Calculated properties

MnNiCuZn (space group F-43m, #216) was studied in r²SCAN, where its ε″ (interband, 3 eV) equals 9.9 and its ε″ (interband, 5 eV) equals 5.6.